Simulation summary

crystal  system  method  remark  result
short-circuited W(110)/Pca2_1-Hf$_{0.5}$Zr$_{0.5}$O$_{2}$(001)/W(110) heterostructure  8 cation planes thick, ordered alloy, bcc W strained to fit the film, abrupt single-domain model, polarization counted from cubic fluorite, with V in place of all the outermost cations and 1/2 O added for each outermost cation at its top interface, polarized away from the top interface, at the interface that the polarization points toward  r²SCAN+rVV10  not checked against measurements  vertical distance between the outermost film cations and the electrode's surface plane 2.57 Å; first-layer buckling of the electrode 0.35 Å; electrode Bader charge (half nearest the interface) 0.00 e/nm²; mean Bader charge on the outermost oxygen atoms of the film -1.26 e; maximum height of the film's O atoms above its outermost cation plane 0.92 Å
short-circuited W(110)/Pca2_1-ZrO$_{2}$(001)/W(110) heterostructure  8 cation planes thick, bcc W strained to fit the film, abrupt single-domain model, polarization counted from cubic fluorite, with 1/2 N added for each outermost cation at its top interface, polarized toward the top interface, at the interface that the polarization points toward  r²SCAN+rVV10  not checked against measurements; the film reconstructed here  vertical distance between the outermost film cations and the electrode's surface plane 2.69 Å; first-layer buckling of the electrode 0.59 Å; electrode Bader charge (half nearest the interface) 4.61 e/nm²; mean Bader charge on the outermost nitrogen atoms of the film -1.48 e; mean Bader charge on the outermost oxygen atoms of the film -1.27 e; maximum height of the film's N atoms above its outermost cation plane 1.52 Å